Simulation summary

Li replacing Na in soda niter (NaNO₃) (1 in 8) was studied in DFT-r2SCAN, where its a equals 5.014 angstrom, its length of lattice vector c equals 16.12 angstrom, its average distance from the dopant site to its 6 nearest neighbors equals 2.190 angstrom and its per-atom volume change ΔV/V_0 equals -2.758 %.